First-principles data

1. Mg2CrRh9 (P4/mmm): r2SCAN mean net atomic charge of Mg from Bader analysis 1.62 e, mean net atomic charge of Cr from Bader analysis 1.06 e, mean net atomic charge of Rh from Bader analysis -0.48 e
2. Ca₂CoIr₂ (Immm): r2SCAN modulus of rigidity 42.9 GPa, Young's modulus E 113 GPa, Poisson's ratio ν 0.32, crystal density 8.70 g/cc, incompressibility K 96.9 GPa, universal anisotropy 0.91
3. Cs2BaP4O12 (I-4): r2SCAN O 2p orbital occupancy per atom 5.1, normalized first moment of the occupied O 2p projected density of states about the VBM -2.19 eV
4. Rb₂KHoF₆ (P2₁/c): r2SCAN F 2p orbital occupancy per atom 5.7, normalized first moment of the occupied F 2p projected density of states about the VBM -0.55 eV
5. CrAsP (C2/m): r2SCAN shortest P–P distance 2.24 Å, Cr–P nearest-neighbor distance 2.38 Å, Cr–As nearest-neighbor distance 2.55 Å
6. La₂Cu₄Ga₃Al (P-4m2): r2SCAN mean net atomic charge of La from Bader analysis 1.53 e, mean net atomic charge of Cu from Bader analysis -0.78 e, mean net atomic charge of Ga from Bader analysis -0.30 e, mean net atomic charge of Al from Bader analysis 1.00 e
7. Na₂AcPuSe₄ (P2/m): r²SCAN+rVV10 J_s 0.26 T
8. Na4Sc3AlS8 (R-3m): r2SCAN in-plane electron effective mass m*_ab 0.37 mₑ, c-axis electron effective mass 7.3 mₑ
9. CoFeP2O7 (P1): r²SCAN+U mean Bader basin volume V_Bader of Co 9.8 Å³, mean Bader basin volume V_Bader of Fe 10.6 Å³, mean Bader basin volume V_Bader of P 2.7 Å³, mean Bader basin volume V_Bader of O 13.6 Å³
10. Pb(SCN)Cl (Pnma): r2SCAN energy separation between the two highest valence bands 0.10 eV
11. Rb2CaCuF6 (P4/mmm): r2SCAN splitting between the top valence band and the next same-spin band 1.24 eV
12. Bi₃In₅S₁₂ (C2/m): HSE06 calculated minimum vertical gap between the valence and conduction bands 2.16 eV, calculated band gap in the presence of spin-orbit coupling 1.93 eV, calculated lowest direct bandgap including spin-orbit interaction 1.98 eV
13. Sr2Ag7 (Cmcm): r2SCAN Fermi-level DOS projected onto Sr 4d orbitals (per eV per Sr atom) 0.57, Fermi-level DOS projected onto Ag 4d orbitals (per eV per Ag atom) 0.036
14. Ca₂Ir₃Ge₄ (Cmce): r2SCAN volume per atom 18 Å^3/atom
15. CeY₂N₃ (P-3m1): r2SCAN mean net atomic charge of Ce from Bader analysis 1.81 e, mean net atomic charge of Y from Bader analysis 1.94 e, mean net atomic charge of N from Bader analysis -1.89 e
16. Ti₂P (Pnma): r2SCAN imaginary dielectric function ε_2 (interband only) at 0.5 eV 62, imaginary dielectric function ε_2 (interband only) at 0.75 eV 39, imaginary dielectric function ε_2 (interband only) at 1 eV 31, imaginary dielectric function ε_2 (interband only) at 1.25 eV 31, imaginary dielectric function ε_2 (interband only) at 1.5 eV 26, imaginary dielectric function ε_2 (interband only) at 2 eV 20